alpha-quartz SiO₂, Si monovacancy, spin-polarized, total moment 0 μB at charge state 0 and 1 μB at charge state -1, not the lowest-energy structure but a metastable one at charge state 0; HISS (remark: may be a broken-symmetry spin state; one charge is never the lowest (negative U); one vibration describes it poorly; the carrier changes its orbital on the way; such barriers missed their lab check, and real ones can be far lower); E_b (Marcus), hole capture, q = -1 0.54 eV
one N atom replacing one O atom in a-InGaZnO₄ cooled at a rate of 270 K ps⁻¹, mean across sites; HISS (remark: a learned potential made the glass; not checked against measurements, and a related check on crystals missed; a single hole may be bound too weakly); effective correlation energy U 0.13 eV
uncovered Rh(111) surface, etch step HCl(g) → Cl (on 3 Rh) + H (on 3 Rh) (HCl breaking its H-Cl bond), 0.99 nm² slab cell; r2SCAN+rVV10 (remark: r2SCAN+rVV10's magnetism here may be an artefact); change in zero-point energy from the separated reactants to the product 0.01 eV
HfCl(OH)₃(g) dissociating to HfCl(OH)₂(g) and OH(g); CCSD(T)//ωB97X-D3(BJ) (remark: not checked against measurements); BDE at 0 K 5.71 eV
gaseous CuCl(NH2), name: amidochlorocopper; ωB97M-V//ωB97X-D3(BJ); energy change of the anion on relaxation from the neutral geometry -0.10 eV
bond-breaking step that turns adsorbed Ti(NH)Br into adsorbed TiNBr plus hydrogen adatom on N/Ti-terminated TiN(100); optB88-vdW//rev-vdW-DF2 (remark: this method puts whole depositions too far uphill); surface reaction energy ΔE, each adsorbate in its own cell 0.87 eV
W (Im-3m, #229), randomly placed interstitial O atoms, N_defects/N_sites = 3.0/100, static ions, directional average; LDA + Kubo-Greenwood on PBEsol geometries (remark: not checked against measurements; spin-orbit coupling, which is left out, would probably raise it); ρ_res 21.7 micro-ohm cm; specific residual resistivity of the defects ρ_0/c 7.2 μΩ cm per % of sites
electron-induced heterolytic cleavage of gas-phase FeI into the Fe cation and the I anion; CCSD(T)//ωB97X-D3(BJ) (remark: not checked against measurements; a ground state's spin is unsure); thermodynamic energy threshold E_thr at 0 K 7.03 eV
breaking of the Ge-Si bond in a cluster model of SiGe, Ge(OH)₂F-SiH₃, on reaction with HF₂⁻ in the aqueous phase, 3 additional explicit water molecules, 1 M etchant, associative mechanism; r2SCAN-D4/SMD//B3LYP-D4 (remark: this method missed its lab check; B3LYP-D4 and ωB97M-V disagree, so the saddle may be misplaced; ωB97M-V's barriers for Ge and SiGe are far above those from measured etch rates); activation free energy at 25 °C (largest rise from the reactants or any earlier minimum) 145.0 kJ mol⁻¹; log10(k_Eyring/s⁻¹) per bond at 25 °C with 1 mol/L etchant -12.6
the gas-phase reaction [La(NCO)3]2 → 2 La(NCO)3; a collision-limit estimate on ωB97M(2)//PBE0-D3(BJ) (remark: not checked against measurements; the dimer is a loose pair); log10(k∞,max/s⁻¹) at 200 °C -11.5; log10(k∞,max/s⁻¹) at 300 °C -6.0; log10(k∞,max/s⁻¹) at 400 °C -2.1
substitutional yttrium at the Hf site in the 180° polarization domain wall lying on (100) in Pca2_1 Hf₀.₅Zr₀.₅O₂, with the tetragonal pattern reversed and the polar layers in register, cations ordered in planes that alternate along c, charge -1, defect at (0, 0, 0) of the non-polar parent's cell, one defect per 51 Å² of wall, wall moving with oxygen crossing the cation plane; r2SCAN on r2SCAN+rVV10 geometries (remark: not checked against measurements; uncorrected for its images' field, which can attract the wall); E_b (wall step through the defect, easier direction) 0.020 eV; energy barrier for the DW to step through the point defect, hard direction of motion 0.180 eV; E_a for domain-wall motion past the defect (overall, easy direction) 0.251 eV; largest overall uphill energy for the domain wall to get past the defect, harder of the two directions 0.252 eV
an antiparallel bilayer of SnS2 in AbC AcB stacking, under a vertical pressure of 4 GPa, sites lettered from the bottom, anions in capitals; r2SCAN+rVV10 (remark: not checked against measurements); computed VBM–CBM gap 1.69 eV
Si, Ag–H complex (Ag_Si–Hᵢ), charge +1, spin 1/2, about C1 symmetry, nucleus: Ag with 1 H at 1.77 Å and 4 Si at 2.40 to 2.77 Å, part of the defect, 2.52 Å from the atom with the most spin; DD-PBE0 on HSE06 geometries; atomic spin population (Voronoi partitioning) 0.122 electrons
second transition state in the aqueous cleavage of the Ge-Si bond of Ge(OSiH3)2(SiH3)-SiH3 (a cluster model of SiGe under its native oxide) by HF, 3 further explicit waters, etchant at 1 mol/L, associative path; at this point: Ge-Si breaks and H transfer; B3LYP-D4/C-PCM; Ge(central)–Si(leaving) bond length 3.271 Å; imag. freq. (abs. value) 63 cm-1
breaking of the Si-Ge bond in a cluster model of SiGe, SiH₂(GeH₃)-GeH₃, on reaction with HF₂⁻ in the aqueous phase, 3 additional explicit water molecules, 1 M etchant, associative mechanism; ωB97M-V/SMD//B3LYP-D4 (remark: this method missed its lab check; no saddle was found, so a constrained structure stands in for it); electronic energy of the second saddle point (Si-Ge breaking) relative to the separated-reactant asymptote 25.9 kJ mol⁻¹
Al (Fm-3m, #225), cleavage through a sheet of W on Al sites in the (111) plane, Γ_W = 3.63 nm⁻² (1 per 4 primitive 2D cells), cell charge q = 0, cleavage between atomic planes spaced by 2.30 Å, pre-cleavage state with W in the host; DFT-r2SCAN; QTAIM atomic charge q(W) -2.96 e; shortest tungsten-aluminum distance 2.77 Å; dilation normal to the plane of the sheet -0.10 Å
Mo (Im-3m, #229), step along [1-11] on the (110) surface, no reconstruction, monolayer-high, from the (5 4 -1) vicinal surface with 11.5 Å wide terraces; RPBE on rescaled PBEsol geometries (remark: the same calculation in r2SCAN+rVV10 missed its lab check); energy to form one repeat length of step edge 388 meV; formation energy per unit length of step edge 141.3 meV/Å
β-Si3N4 (P63/m), Se on N's site, on the N site with 3 Si neighbours at a mean 1.74 Å, net spin 1 μB at charge -2 and 0 μB at charge -3; DFT-HSE06 (remark: it has rearranged away from the named sites; one charge is never the lowest (negative U); such values missed their lab check); Franck–Condon shift d_FC in charge state -2, from the geometry of charge state -3 1.37 eV; Franck–Condon shift d_FC in charge state -3, from the geometry of charge state -2 1.05 eV
GaN(10-10), starting from the clean surface, with 2.0 N per nm² each exchanged for 3 Cl, removal of one surface atom as GaCl3(g), 0.99 nm² slab cell; r2SCAN+rVV10 (remark: not checked against measurements; an upper bound); minimum removal energy over the sites sampled, any ligands coming from the surface 5.00 eV
gas-phase dissociation Mo(NtBu)2Me2 → Mo(NtBu)Me2 + NtBu; B2GP-PLYP-D3(BJ)//ωB97X-D3(BJ) (remark: not checked against measurements; the double hybrid and the other functionals disagree); BDE at 0 K 5.74 eV
hexagonal La₂O₃(0001) hydroxylated to 10.0 OH groups/nm², N atom (in C6H18HfN3; bonded to 2 C and Hf; accepting an H bond from O; one of 3 alike) of the adsorbed product of the step O-H* + Hf(NMe2)4 → O-Hf(NMe2)3* + HNMe2, adsorption density 0.83 nm⁻²; r2SCAN on r2SCAN+rVV10 geometries (remark: one of several forms of this termination; the surface is metastable, as it has a lower form; the product may have lower forms; a little less sure, as it converged slowly); Bader charge of N with the core hole (hole charge included) -1.21 e; core-hole-induced increase in the adsorbate's Bader electron count (overestimates CT) 0.16
NH₂O⁻-mediated Si–N bond breaking in the SiF₃-NHSiH₃ cluster model of silicon nitride in water, 3 additional explicit water molecules, 1 M etchant, associative mechanism; r2SCAN-D4/SMD//B3LYP-D4 (remark: this method missed its lab check); Gibbs free energy of the third intermediate (adduct) relative to the separated reactants at 25 °C -28.8 kJ mol⁻¹; Gibbs free energy of the fourth intermediate (adduct) relative to the separated reactants at 25 °C -49.1 kJ mol⁻¹; relative free energy ΔG of the adduct IM5 at 25 °C (separated reactants taken as zero) -78.1 kJ mol⁻¹; free energy of the product complex with respect to the isolated reactants at 25 °C -88.3 kJ mol⁻¹
amorphous In-Ga-Zn oxide (In:Ga:Zn = 1:1:2), H atom (of a hydroxyl; nearest O at 0.986 and 1.75 Å; its O has Zn at 1.97 Å (which has 4 O), In at 2.13 Å (6 O)) at interstitial H (charge +1; as a hydroxyl; nearest metals Zn at 2.6 Å, In at 2.6 Å, In at 2.8 Å, Zn at 2.8 Å and Ga at 3.0 Å); LAK on r2SCAN geometries (remark: such values missed their lab check, which had only other elements; a learned potential made the glass); C_Q(²H) 0.225 MHz; asymmetry parameter of the nuclear quadrupole interaction 0.12
Cu (111), bare, reaction HfCpCl3 → HfCl3* + C5H5* (HfCpCl3 = trichloro(cyclopentadienyl)hafnium), in-plane cell area 0.88 nm², pressure of the gas 10 Pa; transition-state theory on rev-vdW-DF2//r2SCAN+rVV10 (remark: this method missed its lab check on sticking probabilities; with estimated vibrations); log10 k_fwd (k_fwd in s⁻¹, adsorbed reactant) at 250 °C 3.3
the gas-phase dissociation Ta(OEt)5 → Ta(OEt)4 + OEt; r2SCAN-D4//ωB97X-D3(BJ) (remark: not checked against measurements; a structure keeps a stray imaginary mode); BDE at 0 K 4.32 eV
Si2H6 adsorbed on Ni-terminated δ-Ni2Si(100) (axes b < a < c); optB88-vdW//rev-vdW-DF2 (remark: the same calculation in rev-vdW-DF2 missed its lab check); ΔE_ads (negative for stable adsorption) -2.71 eV; E_form using SiH₄ gas and H₂ gas as references -2.58 eV
orthorhombic GeSe, Si dopant on a Se site; r2SCAN+rVV10 with HSE06 band edges; (2-/0) charge transition level above the VBM 0.47 eV; (2-/0) charge transition level below the CBM 0.88 eV
TiHCpCl2 adsorbed on Al-terminated Al3Ti(110); rev-vdW-DF2; minimum bond length from adsorbed-species titanium to surface aluminum 2.98 Å; shortest Ti-Ti bond length at the adsorbate/surface interface 3.00 Å; minimum bond length from adsorbed-species chlorine to surface aluminum 2.31 Å; minimum bond length from adsorbed-species hydrogen to surface titanium 1.80 Å; maximum Ti–C bond distance in the adsorbate 2.41 Å; d_max(C-C) within the adsorbate 1.42 Å
adlayer of acac on Si-terminated MnP-type RhSi(011) (axes b < a < c), 1.58 nm² cell, acac: acetylacetonate; rev-vdW-DF2; work function Φ at 2.5 nm⁻² 3.60 eV; mean net charge per adsorbate from Bader analysis, coverage 2.5 per nm² -1.28 e; work function Φ at 3.2 nm⁻² 3.99 eV; mean net charge per adsorbate from Bader analysis, coverage 3.2 per nm² -1.07 e
sinoite (Si₂N₂O), P dopant on a Si site, charge +1, atom: N with 1 P at 1.64 Å and 2 Si at 1.77 to 1.78 Å, 1.6 Å from the defect; DFT-r2SCAN; N Bader charge q (ground state) -2.23 e; change in N Bader charge relative to the perfect crystal 0.08 e
V_O–2H complex near the interface of a-HfO₂ on a-InGaZn₄O₇, 6.7 Å into the a-InGaZn₄O₇ from interface 1; HISS (remark: one site in one model; a lower structure may be missing; not checked against measurements); E_bind(2 H) referenced to free atoms, positive for binding, q = +2 for both initial and final states 4.42 eV; binding energy of 2 H relative to free atoms (positive = bound), with the Fermi level at the conduction band minimum of amorphous InGaZn₄O₇ 4.42 eV
La-doped HfO2/SiO2 on Si(001), O atom (bonded to 2 Si at 1.64 to 1.71 Å and 1 La at 2.67 Å; at the SiO2/HfO2 interface nearest the channel's upper face) in a stack; r2SCAN ΔSCF on HSE06 geometries (remark: atoms' shifts narrowly missed their lab check; one small model of the interface); O 1s core-level shift relative to the mean binding energy inside the amorphous SiO₂ on the channel's top face 0.05 eV